Simulation summary

## zinc blende Si0.5Ge0.5, Au-for-Si substitution, an ordered alloy, charge 0, spin 1/2, about Cs symmetry, nucleus: Si with 4 Ge at 2.38 to 2.41 Å, 2.38 Å from the atom with the most spin, mean of 2 alike
HSE results
remark: not the lowest state that a search found; the ground state is unsure; sensitive to the k-mesh; the isotropic part lacks core polarization
principal ²⁹Si hyperfine value (smallest in size): -6.70 MHz
principal ²⁹Si hyperfine value (middle in size): -8.01 MHz
principal ²⁹Si hyperfine value (largest in size): -20.5 MHz

## 4H-SiC [P6_3mc], C vacancy defect paired with a vanadium-for-Si substitution, 4H polytype, charge 0, spin 1/2, on the hexagonal site of C and the hexagonal site of Si, about Cs symmetry, nucleus: Si with 4 C at 1.87 to 1.89 Å, 5.17 Å from the atom with the most spin, mean of 2 alike
HSE results
remark: the isotropic part lacks core polarization
principal ²⁹Si hyperfine value (smallest in size): 15.3 MHz
principal ²⁹Si hyperfine value (middle in size): 15.7 MHz
principal ²⁹Si hyperfine value (largest in size): 19.7 MHz

## diamond cubic Si [Fd-3m], Au on Si's site next to Ge on Si's site, charge 0, spin 3/2, about C3v symmetry, nucleus: Si with 4 Si at 2.35 to 2.36 Å, 5.91 Å from the atom with the most spin, mean of 3 alike
HSE results
remark: the ground state is unsure; the isotropic part lacks core polarization
principal ²⁹Si hyperfine value (smallest in size): -5.77 MHz
principal ²⁹Si hyperfine value (middle in size): -5.94 MHz
principal ²⁹Si hyperfine value (largest in size): -10.5 MHz

## Si2N2O [Cmc21], Mn on Si's site, charge -1, spin 2, about C1 symmetry, nucleus: Si with 1 O at 1.64 Å and 3 N at 1.68 to 1.74 Å, 3.16 Å from the atom with the most spin
HSE results
remark: the isotropic part lacks core polarization
principal ²⁹Si hyperfine value (smallest in size): -3.58 MHz
principal ²⁹Si hyperfine value (middle in size): -3.79 MHz
principal ²⁹Si hyperfine value (largest in size): -5.45 MHz